According to r²SCAN with spin-orbit coupling, thallous molybdate (Tl2MoO4) (space group C2) has a spin splitting at the valence edge in r2SCAN of 1 meV, a Rashba coefficient of the valence edge in r2SCAN of 0.04 eV Å, a spin splitting at the conduction edge in r2SCAN of 107 meV and a valley splitting of the valence edge in r2SCAN of 0.000 meV.